Q: What does r²SCAN+rVV10 give for a single V adatom on suspended graphene containing a H-passivated divacancy, one H on each of its 4 edge atoms (in its adsorbed configuration)?
A: The Bader charge on the V atom is 1.18 e, the Hirshfeld magnetic moment of V is 2.49 μB, the total magnetisation is 3 μB, the shortest vanadium–hydrogen distance is 1.89 Å and the shortest vanadium–carbon distance is 2.14 Å.